Computed values

With transition-state theory on r2SCAN+rVV10 (no better than guessing on published processes), we obtain for the initial uptake of (2,4-dimethylpentadienyl)(ethylcyclopentadienyl)ruthenium after the inhibitor (dimethylamino)trimethylsilane (100 Pa; a full layer wherever it stays) on bare TiN(100) versus amorphous SiO2 with 4.1 OH per nm² (precursor at 10 Pa) (remark: this method missed its lab check on sticking probabilities; first steps on ideal surfaces, not a film's selectivity; one patch of a glass that a learned potential made; the limits are for a further step that takes 1 s or no time; the slab has a lower form; this approach missed its lab check on selectivity; uptake on SiO2 is rough; uptake on TiN(100) may be too high) a lower limit of log10(uptake rate on TiN(100) / uptake rate on SiO2) at 150 °C of 24.6, a lower limit of log10(uptake rate on TiN(100) / uptake rate on SiO2) at 250 °C of 19.6, an upper bound on log10(r_TiN(100)/r_SiO2) at 150 °C of 27.2 and an upper bound on log10(r_TiN(100)/r_SiO2) at 250 °C of 22.1.